Ca5(PO4)3F [P63/m] / AM05 / computed minimum direct band gap 5.79 eV
corundum-type Rh2O3 / SCAN / computed minimum direct band gap 1.46 eV [measured: Rh2O3 (III, Pbca): band gap 1.2 eV]
SrCd2Sb2 [P-3m1, #164], lattice parameters and atomic positions from r2SCAN+rVV10 / mBJ / computed minimum direct band gap 0.61 eV
Cs2W3O9(TeO3) [P6_3, #173] / HSE06+D3 / computed minimum direct band gap 4.08 eV